First-principles data

Q: What does PET-OMat-S (machine-learned potential) give for Al2Ag2CoTi (No. 38) (remark: doubtful: it relaxed to a cell whose proportions differ from the given one's by over 8%)?
A: The V/N is 15.3 A^3/atom.

Q: What does SevenNet-0 (machine-learned potential) give for GaScLa2O6 (No. 187)?
A: The B_0 is 141 GPa.